First-principles data

Q: What does DD-r2SCAN give for a complex of boron substituting for silicon and boron substituting for silicon in 3C-SiC (in its lowest form at each charge) (remark: not checked against measurements)?
A: The lowest principal value of the elastic dipole (positive if it expands the crystal) (charge -1, Fermi level at the valence band top) is -17.9 eV, the middle principal value of the elastic dipole (positive if it expands the crystal) (charge -1, Fermi level at the valence band top) is -17.2 eV and the highest principal value of the elastic dipole (positive if it expands the crystal) (charge -1, Fermi level at the valence band top) is -8.2 eV.

Task: estimate the DFT-r2SCAN result for interstitial Mg in monoclinic HfO2 (P21/c) (in the lowest form on its migration path) (remark: a rival form or path lies close; not checked against measurements).
Answer: lowest principal value of the elastic dipole (positive if it expands the crystal) (charge +2, Fermi level at the valence band top) -1.8 eV, middle principal value of the elastic dipole (positive if it expands the crystal) (charge +2, Fermi level at the valence band top) 9.7 eV and highest principal value of the elastic dipole (positive if it expands the crystal) (charge +2, Fermi level at the valence band top) 17.6 eV

Task: estimate the DFT-HSE06 result for a complex of lithium substituting for zinc and lithium substituting for zinc in InGaZnO4 (P2/m) (with its cations ordered, in its lowest form at each charge) (remark: the pair may not be bound; not checked against measurements).
Answer: lowest principal value of the elastic dipole (positive if it expands the crystal) (charge -2, Fermi level at the valence band top) -10.9 eV, middle principal value of the elastic dipole (positive if it expands the crystal) (charge -2, Fermi level at the valence band top) -2.5 eV and highest principal value of the elastic dipole (positive if it expands the crystal) (charge -2, Fermi level at the valence band top) -0.3 eV

Q: What does DFT-HSE06 give for a complex of a fluorine interstitial defect and phosphorus substituting for nitrogen in wurtzite GaN (P63mc) (in its lowest form at each charge) (remark: not checked against measurements)?
A: The lowest principal value of the elastic dipole (positive if it expands the crystal) (charge +3, Fermi level at the valence band top) is 20.5 eV, the middle principal value of the elastic dipole (positive if it expands the crystal) (charge +3, Fermi level at the valence band top) is 33.0 eV and the highest principal value of the elastic dipole (positive if it expands the crystal) (charge +3, Fermi level at the valence band top) is 45.5 eV.

Task: estimate the DFT-HSE06 result for cadmium substituting for indium in bixbyite In2O3 (Ia-3) (in its lowest form at each charge) (remark: not checked against measurements).
Answer: lowest principal value of the elastic dipole (positive if it expands the crystal) (charge -1, Fermi level at the valence band top) 3.7 eV, middle principal value of the elastic dipole (positive if it expands the crystal) (charge -1, Fermi level at the valence band top) 4.9 eV and highest principal value of the elastic dipole (positive if it expands the crystal) (charge -1, Fermi level at the valence band top) 5.2 eV

Task: estimate the DFT-r2SCAN result for a complex of a missing zirconium atom and titanium substituting for zirconium in monoclinic ZrO2 (in its lowest form at each charge) (remark: not checked against measurements).
Answer: lowest principal value of the elastic dipole (positive if it expands the crystal) (charge -4, Fermi level at the valence band top) -1.6 eV, middle principal value of the elastic dipole (positive if it expands the crystal) (charge -4, Fermi level at the valence band top) 3.4 eV and highest principal value of the elastic dipole (positive if it expands the crystal) (charge -4, Fermi level at the valence band top) 18.7 eV

Task: estimate the DD-r2SCAN result for a substitutional chromium dopant in alpha-Ge (in its lowest form at each charge).
Answer: lowest principal value of the elastic dipole (positive if it expands the crystal) (charge -2, Fermi level at the valence band top) -0.8 eV, middle principal value of the elastic dipole (positive if it expands the crystal) (charge -2, Fermi level at the valence band top) 5.5 eV and highest principal value of the elastic dipole (positive if it expands the crystal) (charge -2, Fermi level at the valence band top) 5.5 eV

Task: estimate the RPBE result for interstitial He in rock-salt TiC (Fm-3m) (in the lowest form on its migration path) (remark: not checked against measurements).
Answer: lowest principal value of the elastic dipole (positive if it expands the crystal) 8.5 eV, middle principal value of the elastic dipole (positive if it expands the crystal) 10.9 eV and highest principal value of the elastic dipole (positive if it expands the crystal) 10.9 eV

Task: estimate the DD-r2SCAN result for a complex of a missing oxygen atom and fluorine substituting for oxygen in α-Al2O3 (in its lowest form at each charge) (remark: not checked against measurements).
Answer: lowest principal value of the elastic dipole (positive if it expands the crystal) (charge -1, Fermi level at the valence band top) 5.5 eV, middle principal value of the elastic dipole (positive if it expands the crystal) (charge -1, Fermi level at the valence band top) 10.9 eV and highest principal value of the elastic dipole (positive if it expands the crystal) (charge -1, Fermi level at the valence band top) 26.5 eV

Q: What does DD-r2SCAN give for a complex of a nitrogen interstitial defect and a carbon interstitial defect in Si-I (in its lowest form at each charge)?
A: The lowest principal value of the elastic dipole (positive if it expands the crystal) (charge -1, Fermi level at the valence band top) is -1.5 eV, the middle principal value of the elastic dipole (positive if it expands the crystal) (charge -1, Fermi level at the valence band top) is 4.5 eV and the highest principal value of the elastic dipole (positive if it expands the crystal) (charge -1, Fermi level at the valence band top) is 25.6 eV.

Q: What does DFT-HSE06 give for yttrium substituting for hafnium in zircon-type HfSiO4 (in its lowest form at each charge) (remark: not checked against measurements)?
A: The lowest principal value of the elastic dipole (positive if it expands the crystal) (charge -1, Fermi level at the valence band top) is 12.9 eV, the middle principal value of the elastic dipole (positive if it expands the crystal) (charge -1, Fermi level at the valence band top) is 12.9 eV and the highest principal value of the elastic dipole (positive if it expands the crystal) (charge -1, Fermi level at the valence band top) is 13.6 eV.

Task: estimate the DFT-HSE06 result for interstitial K in wurtzite ZnO (P63mc) (in the lowest form on its migration path) (remark: a rival form or path lies close; not checked against measurements).
Answer: lowest principal value of the elastic dipole (positive if it expands the crystal) (charge +1, Fermi level at the valence band top) 16.1 eV, middle principal value of the elastic dipole (positive if it expands the crystal) (charge +1, Fermi level at the valence band top) 17.8 eV and highest principal value of the elastic dipole (positive if it expands the crystal) (charge +1, Fermi level at the valence band top) 23.2 eV

Q: What does DD-r2SCAN give for platinum substituting for silicon in alpha-quartz SiO2 (P3221) (in its lowest form at each charge) (remark: the spin is unsure; the supercell may bias an open shell's anisotropy; not checked against measurements)?
A: The lowest principal value of the elastic dipole (positive if it expands the crystal) (charge +1, Fermi level at the valence band top) is -6.5 eV, the middle principal value of the elastic dipole (positive if it expands the crystal) (charge +1, Fermi level at the valence band top) is 0.1 eV and the highest principal value of the elastic dipole (positive if it expands the crystal) (charge +1, Fermi level at the valence band top) is 7.3 eV.

Task: estimate the DFT-r2SCAN result for B on Si's site next to C on Si's site in beta-Si3N4 (P63/m) (in its lowest form at each charge) (remark: the supercell may bias an open shell's anisotropy; not checked against measurements).
Answer: lowest principal value of the elastic dipole (positive if it expands the crystal) (charge 0) -31.4 eV, middle principal value of the elastic dipole (positive if it expands the crystal) (charge 0) -19.9 eV and highest principal value of the elastic dipole (positive if it expands the crystal) (charge 0) -4.2 eV

Q: What does DFT-HSE06 give for an aluminum-on-nitrogen antisite in wurtzite AlN (in its lowest form at each charge) (remark: not checked against measurements)?
A: The lowest principal value of the elastic dipole (positive if it expands the crystal) (charge +1, Fermi level at the valence band top) is 21.1 eV, the middle principal value of the elastic dipole (positive if it expands the crystal) (charge +1, Fermi level at the valence band top) is 21.1 eV and the highest principal value of the elastic dipole (positive if it expands the crystal) (charge +1, Fermi level at the valence band top) is 28.3 eV.

Task: estimate the DFT-PBEsol result for a carbon interstitial defect in monoclinic Ga2O3 (in the lowest form on its migration path) (remark: a rival form or path lies close; not checked against measurements).
Answer: lowest principal value of the elastic dipole (positive if it expands the crystal) (charge +4, Fermi level at the valence band top) 8.4 eV, middle principal value of the elastic dipole (positive if it expands the crystal) (charge +4, Fermi level at the valence band top) 16.9 eV and highest principal value of the elastic dipole (positive if it expands the crystal) (charge +4, Fermi level at the valence band top) 20.6 eV